Simulation summary

GaN with SiO2 films on its polar faces, Ga atom (bonded to 3 N at 1.96 to 2.00 Å; 0.0 Å from the defect's centre; 0.7 Å into the GaN from the interface at the Ga face (0001) of GaN) at a Ga dangling bond (backed by three N) (charge 0; spin moment 1 μB; 0.7 Å into the GaN from the interface at the Ga face (0001) of GaN) in a stack
functional: HSE
remark: one small model of the interface
intrinsic-atomic-orbital (IAO) charge of Ga (ground state): 0.62 e